gas-phase reaction P(NEtMe)3 → P(NEtMe)2 + NEtMe
functional: a collision-limit estimate on r2SCAN-D4//PBE0-D3(BJ)
remark: not checked against measurements
upper-limit estimate of log10(k$_∞$ / s⁻¹) at T = 200 °C: -6.6
upper-limit estimate of log10(k$_∞$ / s⁻¹) at T = 300 °C: -1.8
upper-limit estimate of log10(k$_∞$ / s⁻¹) at T = 400 °C: 1.6

gas-phase reaction GeCl(OiPr)3 → Ge(OiPr)3 + Cl
functional: a collision-limit estimate on PBE0-D3(BJ)
remark: not checked against measurements
upper-limit estimate of log10(k$_∞$ / s⁻¹) at T = 200 °C: -27.1
upper-limit estimate of log10(k$_∞$ / s⁻¹) at T = 300 °C: -19.3
upper-limit estimate of log10(k$_∞$ / s⁻¹) at T = 400 °C: -13.8

gas-phase reaction Sc(nacnac)3 → Sc(nacnac)2 + nacnac, nacnac: N,N'-dimethyl-2,4-pentanediiminato
functional: a collision-limit estimate on ωB97M-V//PBE0-D3(BJ)
remark: not checked against measurements; the functionals disagree widely
upper-limit estimate of log10(k$_∞$ / s⁻¹) at T = 200 °C: -25.9
upper-limit estimate of log10(k$_∞$ / s⁻¹) at T = 300 °C: -17.5
upper-limit estimate of log10(k$_∞$ / s⁻¹) at T = 400 °C: -11.6

the gas-phase reaction ZrCp2(OMe)2 → ZrCp2(OMe) + OMe
functional: a collision-limit estimate on PBE0-D3(BJ)
remark: not checked against measurements
upper-limit estimate of log10(k$_∞$ / s⁻¹) at T = 200 °C: -21.8
upper-limit estimate of log10(k$_∞$ / s⁻¹) at T = 300 °C: -14.7
upper-limit estimate of log10(k$_∞$ / s⁻¹) at T = 400 °C: -9.7